crystal, theory, remark, energy of the substitutional Nb above the most stable state of Nb there [eV], energy of the pair of substitutional Nb and a vacancy on Ir sites above the most stable state of Nb there [eV]
niobium diffusion in the Ir lattice, GGA-PBEsol, the same calculation in r2SCAN missed its lab check, 0.00, 1.79